compound	space group	system	method	remark	result
BN	F4̄3m	C_{N}–Vac_{N} center, charge +1, spin 1/2, about Cs symmetry, nucleus: B with 1 C at 1.49 Å and 2 N at 1.50 Å, 2.94 Å from the atom with the most spin	DD-PBE0 on HSE06 geometries	-	isotropic ¹¹B hyperfine coupling a 4.96 MHz; axial ¹¹B hyperfine coupling b (A∥ = a + 2b) 4.84 MHz; quadrupole coupling eQVzz/h of ¹¹B 4.04 MHz; net spin on the atom (in its Voronoi cell) 0.091 electrons
AlN	-	B_{Al}–Vac_{N} center, charge +2, spin 1/2, about Cs symmetry, nucleus: B with 3 N at 1.52 to 1.53 Å, part of the defect, 3.68 Å from the atom with the most spin	DD-PBE0 on HSE06 geometries	-	isotropic ¹¹B hyperfine coupling a -0.40 MHz; axial ¹¹B hyperfine coupling b (A∥ = a + 2b) 0.81 MHz; quadrupole coupling eQVzz/h of ¹¹B 3.68 MHz; net spin on the atom (in its Voronoi cell) 0.038 electrons
diamond (C)	-	Al_{C}–B_{C} center, charge -1, spin 1/2, about C3v symmetry, nucleus: B with 3 C at 1.54 Å and 1 Al at 1.86 Å, part of the defect and with the most spin	r2SCAN on HSE06 geometries	in a test radical the isotropic part was over 25% off the all-electron value	isotropic ¹¹B hyperfine coupling a 68.7 MHz; axial ¹¹B hyperfine coupling b (A∥ = a + 2b) 43.9 MHz
3C-SiC	-	Al_{Si}–B_{C} center, 3C polytype, charge -1, spin 1/2, about C3v symmetry, nucleus: B with 3 Si at 1.91 Å and 1 Al at 2.13 Å, part of the defect and with the most spin	HSE06	in a test radical the isotropic part was over 25% off the all-electron value	isotropic ¹¹B hyperfine coupling a 20.0 MHz; axial ¹¹B hyperfine coupling b (A∥ = a + 2b) 31.4 MHz
Si₂N₂O	Cmc2₁	B_{Si}–P_{Si} center, charge -1, spin 1/2, about C1 symmetry, nucleus: B with 1 O at 1.47 Å and 3 N at 1.57 to 1.59 Å, part of the defect, 3.03 Å from the atom with the most spin	r2SCAN on HSE06 geometries	this charge is never the stable one; in a test radical the isotropic part was over 25% off the all-electron value	isotropic ¹¹B hyperfine coupling a 79.5 MHz; axial ¹¹B hyperfine coupling b (A∥ = a + 2b) 6.52 MHz
wurtzite GaN	P63mc	B on Ga's site next to Fe on Ga's site, charge +1, spin 3, about C1 symmetry, nucleus: B with 3 N at 1.52 to 1.53 Å, part of the defect, 3.16 Å from the atom with the most spin	HSE06	a state with opposed spins is lower; not HSE06's ground state; in a test radical the isotropic part was over 25% off the all-electron value	isotropic ¹¹B hyperfine coupling a 1.14 MHz; axial ¹¹B hyperfine coupling b (A∥ = a + 2b) 0.61 MHz
MgO	Fm-3m	B on Mg's site next to Ti on Mg's site, charge +2, spin 1/2, about C1 symmetry, nucleus: B with 3 O at 1.40 Å and 3 Mg at 2.43 Å, part of the defect, 3.67 Å from the atom with the most spin	DD-PBE0 on HSE06 geometries	-	isotropic ¹¹B hyperfine coupling a 0.02 MHz; axial ¹¹B hyperfine coupling b (A∥ = a + 2b) 0.50 MHz; quadrupole coupling eQVzz/h of ¹¹B 3.61 MHz; net spin on the atom (in its Voronoi cell) 0.000 electrons